Calculated properties

Calculations on the reaction MoOCl4 → MoCl4* + O* at a full inhibitor layer of butanal (bound by butanal → C4H7O* + ½ H2; 5.9 per nm²) on bare Mo(110) (1.54 nm² cell) with rev-vdW-DF2//r2SCAN+rVV10 (remark: not checked against measurements; a product has no bond to the surface, and might desorb) yield a ΔE, separated reactants → adsorbed products of -1.29 eV.
With rev-vdW-DF2, we obtain for CHNC(CH3)NC* on Ir(111) a shortest C–Ir bond length between adsorbate and surface of 2.03 Å, a shortest N–Ir bond length between adsorbate and surface of 1.99 Å, a length of the longest C-N bond within the adsorbed species of 1.38 Å and a C-C bond length of the adsorbed species of 1.49 Å.
Calculations on RuCp2 adsorbed on bare AlN(10-10) (adsorbed as the whole molecule, 1.08 per square nanometre) with RPBE-D3//r2SCAN+rVV10 (remark: not checked against measurements; partly dissociated, with a bond stretched by over 18%) yield an E_ads (negative for stable adsorption) of -1.40 eV.
With r²SCAN, we obtain for one Cl atom replacing one O atom in a-InGaZnO4 cooled at a rate of 270 K ps⁻¹ (Fermi level at the conduction band edge, reference states ½Cl2 and ½O2, oxygen site with original nearest neighbors Ga (1.82 Å) and In (2.14, 2.32 Å)) (remark: a learned potential made the glass; not checked against measurements; one site in one model; in a larger cell the conduction band may take its electrons; includes a lasting rearrangement of the glass) a formation energy at charge -1 of 2.63 eV.